Calculated properties

At the LAK on r2SCAN geometries level, an In atom (bonded to 5 O; 3.20 Å from the defect) at an O vacancy holding one H (charge -1; as H on metal; the missing O was bonded to 1 In, 1 Ga and 1 Zn; nearest metals In at 1.6 Å, Ga at 1.7 Å, Zn at 2.5 Å, Zn at 2.7 Å and Ga at 3.7 Å) in amorphous InGaZnO4 (a-InGaZnO4) (remark: such values missed their lab check, which had only other elements; a learned potential made the glass; metals trap two of the electrons, and in HSE06 such forms are almost never as stable as charge +1) shows a quadrupole coupling C_Q of ¹¹⁵In of -222 MHz.